Calculated properties

| Compound | Space group | Functional | Remark | ΔH_f [eV atom⁻¹] |
|---|---|---|---|---|
| Y5GaSe4 | I4/m | r²SCAN | doubtful: it includes the strain energy of another functional's geometry | -1.84 |
| half-Heusler TiNiGe | F-43m, #216 | OFR2 | doubtful: it includes the strain energy of another functional's geometry | -0.75 |
| MgTaRuIr | F-43m, #216 | LDA | doubtful: it includes the strain energy of another functional's geometry | -0.52 |
| Ni7Ge | P-6m2, #187 | HSE06 | doubtful | -0.18 |